{"formula": "4H-silicon carbide", "sg": "P6_3mc, #186", "case": "substitutional magnesium on the silicon site complexed with substitutional vanadium on the silicon site", "xc": "HSE06", "remark": "shallow levels aren't counted", "highest stable charge [e]": 1, "lowest stable charge [e]": -2}
{"formula": "α-quartz SiO2", "sg": "P3221", "case": "interstitial H", "xc": "HSE06", "remark": "shallow levels aren't counted", "highest stable charge [e]": 1, "lowest stable charge [e]": -1}
{"formula": "ordered Hf0.5Zr0.5O2", "sg": "Pc, #7", "case": "substitutional lanthanum on the zirconium site complexed with substitutional silicon on the hafnium site (La(Zr)–Si(Hf)), chemically ordered alloy", "xc": "HSE06", "remark": "the host may rearrange around La_Zr–Si_Hf(+2); shallow levels aren't counted", "highest stable charge [e]": 2}
{"formula": "HfO2", "sg": "Pca21", "case": "Ti on Hf's site next to Zr on Hf's site", "xc": "HSE06", "remark": "shallow levels aren't counted", "highest stable charge [e]": 2, "lowest stable charge [e]": -2}
{"formula": "CuAu-I ordered In0.5Ga0.5As", "sg": "P-4m2, #115", "case": "substitutional silicon on the indium site complexed with an indium vacancy (Si(In)–V(In)), chemically ordered alloy", "xc": "HSE06", "remark": "shallow levels aren't counted", "highest stable charge [e]": 0, "lowest stable charge [e]": -2}
{"formula": "diamond (carbon)", "case": "substitutional germanium dopant complexed with a substitutional tin dopant (Ge(C)–Sn(C))", "xc": "HSE06", "remark": "Ge_C–Sn_C(+2) may not be converged; shallow levels aren't counted", "highest stable charge [e]": 2}
{"formula": "InGaZnO4", "sg": "P2/m", "case": "Sn on In's site next to a vacancy of In, an ordered alloy", "xc": "HSE06", "remark": "Sn_In–v_In(+2) can rearrange into a lower defect; the host may rearrange around Sn_In–v_In(+2); a lower state of Sn_In–v_In(+2) may be missing; shallow levels aren't counted", "highest stable charge [e]": 2}
{"formula": "GaAs (gallium(III) arsenide)", "case": "substitutional copper on the gallium site complexed with a hydrogen interstitial (Cu(Ga)–H(i))", "xc": "HSE06", "remark": "shallow levels aren't counted", "highest stable charge [e]": 0, "lowest stable charge [e]": -1}
{"formula": "zinc-blende ZnSe", "sg": "F-43m", "case": "N on Se's site next to a vacancy of Se", "xc": "HSE06", "remark": "shallow levels aren't counted", "highest stable charge [e]": 1, "lowest stable charge [e]": -1}
{"formula": "baddeleyite (zirconium dioxide)", "case": "substitutional calcium on the zirconium site complexed with an oxygen vacancy (Ca(Zr)–V(O))", "xc": "HSE06", "remark": "the host may rearrange around Ca_Zr–v_O(+2); a lower state of Ca_Zr–v_O(+2) may be missing; shallow levels aren't counted", "highest stable charge [e]": 2}
{"formula": "zinc-blende InP", "sg": "F-43m", "case": "P on In's site next to Se on P's site", "xc": "HSE06", "remark": "shallow levels aren't counted", "highest stable charge [e]": 2, "lowest stable charge [e]": 1}
{"formula": "2H-MoS2", "sg": "P63/mmc", "case": "Re on Mo's site next to interstitial H", "xc": "HSE06", "remark": "shallow levels aren't counted", "highest stable charge [e]": 2, "lowest stable charge [e]": 0}